Calculated properties

the reaction Ru(acac)2(CO)2* → Ru(acac)2(CO)* + CO* on Ru(0001) precovered with 1.3 acac per nm² (1.59 nm² cell, acac: acetylacetonate) was studied in RPBE//rev-vdW-DF2 (remark: any barrier to entering the layer is left out), where its apparent activation barrier, referenced to the gas-phase reactant equals 1.26 eV.

SiCl<sub>2</sub>* → SiCl* + Cl* on Rh(111) already carrying 7.9 × 10¹⁴ CO/cm² (1.01 nm² of surface per periodic cell) was studied in r²SCAN+rVV10//rev-vdW-DF2 (remark: the same calculation in rev-vdW-DF2 missed its lab check on clean surfaces' barriers; any barrier to entering the layer is left out; the slab's lower magnetic state isn't used), where its apparent activation barrier, referenced to the gas-phase reactant equals -3.10 eV.

Within r²SCAN+rVV10//rev-vdW-DF2, AlHF<sub>2</sub>* dissociation to AlHF* + F* at the (111) surface of iridium (remark: the same calculation in rev-vdW-DF2 missed its lab check; the barrier may be too low, as DFT didn't follow the whole path; the barrier may be far too high, as the path may not begin at the reactant's lowest pose) is found to have an apparent activation barrier, referenced to the gas-phase reactant of -0.44 eV.

Within r²SCAN+rVV10//rev-vdW-DF2, the surface reaction Si<sub>2</sub>H<sub>6</sub>_ads → SiH<sub>3</sub>SiH<sub>2</sub>_ads + H_ads on Mo(110) with 10.7 × 10¹⁴ cm⁻² of preadsorbed F (1.12 nm² of surface per periodic cell) (remark: the same calculation in rev-vdW-DF2 missed its lab check on clean surfaces' barriers; the layer has a lower arrangement that the search missed; any barrier to entering the layer is left out) is found to have an apparent activation barrier, referenced to the gas-phase reactant of -0.68 eV.